Computed values

ceria (CeO2) in Fm-3m, interstitial Ar by DFT-HSE06 (remark: this charge state isn't settled) -> distance from the Ar atom to its nearest neighbour, O (charge 0) 2.51 Å, distance from the Ar atom to its nearest neighbour, O (charge -1) 2.52 Å